[PBE] monoclinic C8Ta3Ti4V (C2/m), -1.2% uniaxial strain along [001] (remark: doubtful: the average over energy may be far from the value at the Fermi level itself, and can even change the other way): average DOS within approximately ±0.4 eV of the Fermi level = 0.345 states/eV per atom